Calculated properties

formula & space group & theory & remark & result \\
\hline
Hf7B6CN2 & Cmmm & r2SCAN & - & unscreened free-carrier plasma energy ħω_p 3.45 eV; lowest of the three principal unscreened plasma energies 1.87 eV; lowest plasmon frequency 21.82 eV; solar-weighted absorptance of an optically thick sample 46 %; visible light transmission (VLT) through a 10 nm film 26 %; energy width ΔE of the hyperbolic window 0.00 eV \\
cubic VMgO2 & Fd-3m & r2SCAN+U & - & magnetization M 0.00 μ_B/atom \\
Li3UO4 & I4/mmm & HSE06 & - & maximum absolute site-projected moment within U spheres 0.83 Bohr magnetons \\
tetragonal CuPd3Sr2Ge4 & P-4m2 & r2SCAN & - & shear elastic modulus 31.0 GPa; Young's modulus of elasticity 83.5 GPa; Poisson's ratio ν 0.35; volumetric mass density 7.22 g/cc; inverse volume compressibility 90.0 GPa; elastic anisotropy (universal index) 0.52 \\
rhombohedral MoLa6O12 & R-3 & r2SCAN & - & bulk modulus B 130 GPa \\
tetragonal SnLa4Sb2Te & I-4m2 & r2SCAN+rVV10 & metallic, and in good metals electrons carry most of the heat & bulk modulus divided by modulus of rigidity 1.78; compressional wave velocity 3.95 km s⁻¹; S-wave velocity V_S 2.24 km s⁻¹; mean acoustic wave velocity 2.49 km s⁻¹; Debye temp. 227 K; κ_ph,min 0.44 W/(m·K) \\
triclinic C20H13N3OS & P-1 & r2SCAN+rVV10 shifted to the HSE06 gap & - & calculated E_onset − E_g 0.03 eV; lowest photon energy with direct absorption coefficient α_dir ≥ 10 μm⁻¹ 2.31 eV; α_dir(589 nm) 0.00 per μm; η_max of an ideal 0.5 μm thick solar cell (direct transitions only) 11.0 % \\
Ba2GeS4 & Pnma & r2SCAN+rVV10 & - & bulk modulus B 39 GPa \\
Tl3TbBi2Te6 & C2/m & r2SCAN+rVV10 & 4f levels left out & calculated direct gap E_g^dir 1.23 eV \\
orthorhombic InBa4Ge3 & Pmm2 & r2SCAN & - & μ_In 0.06 Bohr magnetons \\
MoNi12Ge3 & P4/mmm & r2SCAN & - & DOS at the Fermi level 0.58 per eV per atom \\
orthorhombic GeSe (germanium selenide) & Imm2 & r2SCAN+rVV10 & - & conduction-band density-of-states effective mass 0.60 m0; effective density of states in the conduction band at 300 K 1.2e+19 cm^-3; ΔE to next CB 1.42 eV; m_h* 0.46 m0; density-of-states mass m_d* for holes 1.7 m0; effective density of states in the valence band at 300 K 5.5e+19 cm^-3 \\
Pd6Pt5In & Cmmm & r2SCAN & - & mean Bader atomic volume of palladium 14.5 Å^3; mean Bader atomic volume of platinum 16.8 Å^3; mean Bader atomic volume of indium 13.3 Å^3 \\
monoclinic NH4LuCl4 & C2/c & r2SCAN+rVV10 & - & principal EFG component V_zz at the N site -0.62 ×10²¹ V/m²; EFG asymmetry parameter η at the N site 0.57; modulus of the nitrogen nuclear quadrupole coupling e²Qq/h 0.304 MHz; maximum nitrogen nuclear quadrupole resonance (NQR) frequency 0.272 MHz; principal EFG component V_zz at the Lu site 8.76 ×10²¹ V/m²; EFG asymmetry parameter η at the Lu site 0.68 \\
tetragonal Rh3Ge & I4/mcm & r2SCAN & - & reflectivity at 450 nm 61 %; reflectivity at 550 nm 63 %; reflectivity at 633 nm 65 %; reflectivity at 650 nm 64 % \\
monoclinic Ca5B3O9F & Cm & r2SCAN & - & elastic tensor component C46 5.8 GPa \\
monoclinic Ag2Ge3Te4 & C2/m & r2SCAN+rVV10 & - & Ge–Te nearest-neighbor distance 2.75 angstrom; first-neighbor distance r(Ag–Ag) 2.78 angstrom; Ag–Te nearest-neighbor distance 2.82 angstrom \\
tetragonal In2AuSc3 & P4/mmm & r2SCAN & - & bulk modulus B 81 GPa \\
hexagonal Al3NiY10 & P63/mmc & r2SCAN & - & Y 4d orbital occupancy per atom 2.0; mean energy of the filled yttrium 4d states measured from the Fermi level -1.26 eV; Ni 3d orbital occupancy per atom 8.8; mean energy of the filled nickel 3d states measured from the Fermi level -2.22 eV; Al 3p orbital occupancy per atom 2.5; mean energy of the filled aluminum 3p states measured from the Fermi level -1.75 eV \\
KSrZnF6 & Imma & r2SCAN shifted to the HSE06 gap & - & zero-frequency electronic refractive index 1.73; electronic dielectric constant 2.98; n(589 nm) 2.32; long-wavelength Δn 0.480; birefringence (λ = 589 nm) 1.260; lowest photon energy with direct absorption coefficient α_dir ≥ 1 μm⁻¹ 2.04 eV \\
monoclinic NpCoRbS3 & P21/m & r2SCAN+rVV10 & - & calculated direct gap E_g^dir 0.27 eV; bandgap calculated with spin–orbit coupling (SOC) 0.28 eV \\
rhombohedral ZrBi2CaO6 & R3 & r2SCAN & - & mean Bader atomic volume of calcium 11.7 Å^3; mean Bader atomic volume of bismuth 19.7 Å^3; mean Bader atomic volume of zirconium 10.6 Å^3; mean Bader atomic volume of oxygen 14.9 Å^3 \\
Nb4MoSn2Si & I4/mcm & r2SCAN & - & E_f -0.32 eV atom⁻¹ \\
Ca5Ni15B4 & P63/mmc & r2SCAN & - & Ca 3d partial density of states at the Fermi level per eV per Ca atom 0.17; Ni 3d partial density of states at the Fermi level per eV per Ni atom 0.38; B 2p partial density of states at the Fermi level per eV per B atom 0.21 \\